Simulation summary

the reaction MoCl4* + SiH3* → MoCl3* + SiH3Cl* on Si-terminated tetragonal MoSi2(112); RPBE//rev-vdW-DF2 (remark: this method puts whole depositions too far uphill); reaction energy with each species adsorbed separately: -1.07 eV
gaseous Pd(OH)2, name: dihydroxopalladium; B2GP-PLYP-D3(BJ)//ωB97X-D3(BJ) (remark: the singlet is spin-contaminated, so the true gap is probably about twice this); singlet energy relative to the triplet (without ZPE): 0.16 eV
dehydrated amorphous SiO<sub>2</sub> with strained, exposed Si sites and 1.4 free OH/nm², Hf atom (in F2Hf; bonded to 2 F, and to 3 O of the surface) of reacted HfF4 (split into F2Hf (on O) and 2 × F (on Si)), surface coverage 0.69 nm⁻²; r²SCAN ΔSCF on r²SCAN+rVV10 geometries (remark: its lab check passed, but had no case like this; one small patch, and a learned potential made the glass; the surface is metastable, as it has a lower form; its calibration, in a metal, may not carry over; other products may be lower; less sure for a transition metal in a compound); Hf 4f7/2 binding energy (referenced to the vacuum level of the adsorbate-free surface, calibrated to one measured line): 23.15 eV
a free-standing (010) film of 6 cation layers cut from polar orthorhombic (Pca21) HfO2, polar axis c, with 1 × (O replaced by 2 Cl) on each face per 26 Å² cell; r²SCAN+rVV10 (remark: not checked against measurements); average Bader charge on the cations of cation plane 1, counting inwards from the surface (mean of the two sides): 2.56 e; average Bader charge on the cations of cation plane 2, counting inwards from the surface (mean of the two sides): 2.66 e; average Bader charge on the cations of cation plane 3, counting inwards from the surface (mean of the two sides): 2.66 e
chlorine atom replacing sulfur in a free-standing 1T-PtS<sub>2</sub> monolayer; HSE (remark: a hybrid suits the metal reservoir poorly; a lower bound, as the guest's own compounds aren't counted; not checked against measurements); E^f(q = 0) at the Pt-rich limit, Cl chemical potential set by gaseous Cl<sub>2</sub>: -0.05 eV; E^f(q = 0) at the S-rich limit, Cl chemical potential set by gaseous Cl<sub>2</sub>: 0.67 eV
reaction Mo(PhEt)2* → Mo(cyclo[C(CHCH3)CHCHCHCHCH])(PhEt)* + H* on Mo(110) precovered with 0.6 PhEt per nm², 1.75 nm² cell, PhEt: ethylbenzene; harmonic transition-state theory on optB88-vdW//rev-vdW-DF2 (remark: the same calculation in rev-vdW-DF2 missed its lab check on clean surfaces' barriers; may be too fast, as any rise to the separated fragments isn't counted); log10 k<sub>fwd</sub> (s⁻¹) at 200 °C: 11.5; log10 k<sub>fwd</sub> (s⁻¹) at 300 °C: 11.8; log10 k<sub>fwd</sub> (s⁻¹) at 400 °C: 12.1
gaseous Co(OSi(NH2)3)(CO)2; PW6B95-D3(BJ)//ωB97X-D3(BJ) (remark: a ground state's spin is unsure); singlet–triplet energy difference (singlet minus triplet): 9.7 kJ mol⁻¹
amorphous InGaZnO_x (In/Ga/Zn molar ratio 3/1/2), Zn atom (bonded to 4 O; 3.96 Å from the defect) at an O vacancy (charge 0; the missing O was bonded to 2 In, 1 Ga and 1 Zn; nearest metals Ga at 1.5 Å, In at 1.9 Å, Zn at 2.0 Å, In at 2.6 Å and Ga at 3.0 Å); HSE06 on r²SCAN geometries (remark: such values missed their lab check; a learned potential made the glass); ⁶⁷Zn quadrupole coupling constant (C_Q): 13.4 MHz
bare (10-10)-oriented wurtzite ZnO surface, etch step COF2(g) → COF (on 1 O and 1 Zn) + F (on 2 Zn) (COF2 breaking its C-F bond), simulation box with 1.34 nm² in-plane area; rev-vdW-DF2//r²SCAN+rVV10 (remark: not checked against measurements; the path starts from an adduct; the saddle covers only a later part of the step; the saddle covers only part of the step); reverse activation energy: 1.05 eV
bcc W(110)/melt-quenched Ta<sub>3</sub>SiN<sub>2</sub>/bcc W(110) junction with a Ta<sub>3</sub>SiN<sub>2</sub> thickness of about 10 Å, minimum-energy sample out of 3 small ones, bottom layer first, close-packed directions ∥; r²SCAN (remark: a learned potential made the glass); net sheet charge density of the lower W (Bader partitioning): 2.3 e/nm²; net charge per unit area of the Ta<sub>3</sub>SiN<sub>2</sub> from Bader analysis: -3.0 e/nm²; Q<sub>Bader</sub>/A of the upper W: 0.7 e/nm²
a-InGaZnO<sub>4</sub> at a low density of 5.24 g/cm³, O atom (bonded to 2 In and 1 Ga; 2.99 Å from the defect) at an O vacancy holding one H (charge -1; as H on metal; the missing O was bonded to 2 In and 1 Ga; nearest metals Ga at 1.8 Å, In at 2.2 Å, In at 2.5 Å, Ga at 3.2 Å and In at 3.5 Å); r²SCAN (remark: not checked against measurements; a learned potential made the glass; metals trap two of the electrons, and in HSE06 such forms are almost never as stable as charge +1; includes a lasting rearrangement of the glass; without the cell's charged background, about 0.2 eV higher per unit of positive charge; with the core hole its sign may differ); initial-state O 1s core-level shift (CLS) from the mean O binding energy in the defect-free film: -0.44 eV; O 1s binding energy shift without final-state effects, relative to the same atom in the absence of the defect: -0.03 eV
NO adlayer on the Si-terminated NbSi<sub>2</sub>(10-12) surface, slab area 1.53 × 10⁻¹⁴ cm² per cell; r²SCAN+rVV10//rev-vdW-DF2 (remark: not checked against measurements; the surface itself rearranges; may be too high, as it was run without spin); average adsorption energy per adsorbate at a coverage of 3.9 nm⁻² (negative if bound): -2.56 eV; average adsorption energy per adsorbate at a coverage of 5.2 nm⁻² (negative if bound): -2.54 eV
amorphous InGaZnO_x (In/Ga/Zn molar ratio 3/1/1), Zn atom (bonded to 4 O; 3.30 Å from the defect) at an O vacancy (charge +2; the missing O was bonded to 1 In and 3 Zn; nearest metals Zn at 2.2 Å, Zn at 2.6 Å, In at 2.7 Å, Zn at 2.7 Å and Zn at 3.3 Å); LAK on r²SCAN geometries (remark: such values missed their lab check; a learned potential made the glass); ⁶⁷Zn quadrupole coupling constant (C_Q): -16.3 MHz
(0001)-oriented wurtzite Al<sub>0.67</sub>Sc<sub>0.33</sub>N between short-circuited vanadium-terminated VN(111) electrodes, 8-cation-layer film, minority cations ordered in zigzag chains, rocksalt VN electrodes strained to the film lattice, monodomain with sharp interfaces, at the contact where P points away from the electrode; r²SCAN+rVV10 (remark: not checked against measurements; an electrode reconstructed); areal number density of film Sc to electrode V contacts: 14.5 per nm²; shortest contact distance between film Sc and electrode V atoms: 2.61 angstrom; ⟨d⟩ of Sc(film)–V(electrode) contacts: 3.10 angstrom
the W vacancy on bcc W(310), in a larger cell of 156 sites, ideal cut; r²SCAN (remark: this method missed its lab check on pure metals' adatoms); diffusion barrier E<sub>m</sub> along [001]: 2.10 eV; migration barrier perpendicular to [001]: 2.84 eV
a free-standing (110) film of 8 cation layers cut from polar orthorhombic (Pca21) Hf0.5Zr0.5O2, polar axis c, Hf and Zr in alternate planes, with 3 H2O taken up on each face per 37 Å² cell; r²SCAN+rVV10 (remark: this method missed its lab check); specific surface energy (mean of both faces, relative to the crystal and free H2O at 0 K): -0.32 J/m2; mean H<sub>2</sub>O uptake energy per molecule, relative to the adsorbate-free film (negative if downhill): -1.747 eV